Relaxed structures from a DFT study of one impact of a neutral 50 eV Ar atom on bare Mo(110); incident along the normal, aimed at a point 0.1 Å from the middle of the widest gap between the top atoms, on a line that passes 1.56 Å from Mo at the top and 1.72 Å from Mo at the top

They can include metastable forms, forms that only their symmetry keeps from distorting, and reference structures, such as a clean host or a free molecule. Many lattices were held, and may come from another functional. Learned potentials proposed many of the starting structures, and made any amorphous part.

A slab after an impact (130 Mo atoms), relaxed in r2SCAN with the first 26 atoms held:
130
Lattice="8.5316 -10.7249 0 13.7454 4.0218 0 0 0 22.8" pbc="T T F"
Mo 9.954 -10.055 2
Mo 7.584 -8.714 2
Mo 12.797 -8.714 2
Mo 10.428 -7.373 2
Mo 15.641 -7.373 2
Mo 8.058 -6.033 2
Mo 13.271 -6.033 2
Mo 18.485 -6.033 2
Mo 5.688 -4.692 2
Mo 10.902 -4.692 2
Mo 16.115 -4.692 2
Mo 3.318 -3.352 2
Mo 8.532 -3.352 2
Mo 13.745 -3.352 2
Mo 18.959 -3.352 2
Mo 6.162 -2.011 2
Mo 11.375 -2.011 2
Mo 16.589 -2.011 2
Mo 3.792 -0.67 2
Mo 9.006 -0.67 2
Mo 14.219 -0.67 2
Mo 6.636 0.67 2
Mo 11.849 0.67 2
Mo 9.479 2.011 2
Mo 14.693 2.011 2
Mo 12.323 3.352 2
Mo 11.379 -9.392 4.123
Mo 9.007 -8.045 4.117
Mo 14.222 -8.043 4.111
Mo 6.634 -6.702 4.117
Mo 11.852 -6.708 4.118
Mo 17.063 -6.701 4.118
Mo 4.266 -5.36 4.122
Mo 9.478 -5.361 4.116
Mo 14.693 -5.36 4.117
Mo 19.907 -5.363 4.117
Mo 7.108 -4.024 4.124
Mo 12.32 -4.027 4.112
Mo 17.539 -4.019 4.116
Mo 4.739 -2.677 4.122
Mo 9.954 -2.68 4.112
Mo 15.166 -2.681 4.118
Mo 2.366 -1.342 4.121
Mo 7.588 -1.344 4.121
Mo 12.792 -1.337 4.125
Mo 5.217 0.002 4.114
Mo 10.424 0 4.114
Mo 15.642 0.001 4.116
Mo 8.055 1.341 4.116
Mo 13.276 1.341 4.123
Mo 10.9 2.676 4.12
Mo 13.744 4.018 4.114
Mo 9.008 -0.667 6.349
Mo 6.628 0.667 6.347
Mo 9.952 -10.065 6.365
Mo 7.583 -8.715 6.366
Mo 12.796 -8.721 6.361
Mo 10.428 -7.371 6.353
Mo 15.645 -7.373 6.36
Mo 8.056 -6.043 6.363
Mo 13.273 -6.034 6.361
Mo 18.486 -6.028 6.358
Mo 5.687 -4.693 6.355
Mo 10.902 -4.696 6.357
Mo 16.121 -4.693 6.36
Mo 3.312 -3.355 6.373
Mo 8.521 -3.361 6.366
Mo 18.962 -3.351 6.367
Mo 13.754 -3.349 6.361
Mo 6.15 -2.005 6.356
Mo 11.373 -2.012 6.353
Mo 16.591 -2.007 6.363
Mo 3.778 -0.687 6.38
Mo 14.218 -0.662 6.356
Mo 11.859 0.68 6.374
Mo 9.485 2.009 6.361
Mo 14.691 2.01 6.376
Mo 12.323 3.36 6.366
Mo 11.365 -9.381 8.596
Mo 9.007 -8.068 8.597
Mo 14.224 -8.049 8.598
Mo 6.638 -6.697 8.611
Mo 11.851 -6.718 8.592
Mo 17.069 -6.696 8.607
Mo 4.271 -5.368 8.591
Mo 9.488 -5.395 8.608
Mo 14.698 -5.362 8.603
Mo 19.898 -5.34 8.614
Mo 7.137 -4.011 8.579
Mo 12.314 -4.029 8.601
Mo 17.532 -4.026 8.618
Mo 4.742 -2.698 8.612
Mo 9.96 -2.674 8.601
Mo 15.138 -2.688 8.561
Mo 2.366 -1.355 8.642
Mo 7.573 -1.332 8.6
Mo 12.804 -1.334 8.595
Mo 5.202 -0.011 8.616
Mo 10.434 0.004 8.603
Mo 15.617 0.019 8.625
Mo 8.059 1.343 8.603
Mo 13.276 1.351 8.611
Mo 10.904 2.703 8.599
Mo 13.76 3.999 8.626
Mo 9.948 -9.987 10.735
Mo 7.601 -8.733 10.748
Mo 12.806 -8.684 10.708
Mo 10.441 -7.429 10.732
Mo 15.674 -7.383 10.724
Mo 8.084 -6.096 10.724
Mo 13.275 -6.056 10.706
Mo 18.528 -6.035 10.743
Mo 10.922 -4.705 10.704
Mo 16.121 -4.707 10.727
Mo 8.51 -3.355 10.658
Mo 13.754 -3.289 10.658
Mo 6.164 -1.979 10.736
Mo 11.349 -2.033 10.713
Mo 3.803 -0.676 10.683
Mo 9 -0.675 10.712
Mo 14.186 -0.663 10.697
Mo 6.631 0.688 10.728
Mo 11.834 0.652 10.66
Mo 9.452 2.013 10.71
Mo 12.283 3.379 10.702
Mo 5.689 -4.689 10.771
Mo 16.574 -1.997 10.758
Mo 3.42 -3.397 10.852
Mo 18.945 -3.352 10.866
Mo 18.021 -1.396 12.561
